DFT results

Within PBE, the cobalt cadmium oxide CoCdO3 (space group C2/c, #15) is found to have a min. NN distance for Co of 1.790 Å.
the lithium iron cobalt oxide Li2FeCoO4 (space group P2/m, #10) was studied in PBEsol, where its min. NN distance for Co equals 1.924 Å.